First-principles data

Mn2CoZn (P4mm), at 5 GPa by PET-OMat-S (machine-learned potential) => average volume per atom 11.4 Å³/atom
VRu3B (Pm-3m) by MS1 => average volume per atom 12.6 Å³/atom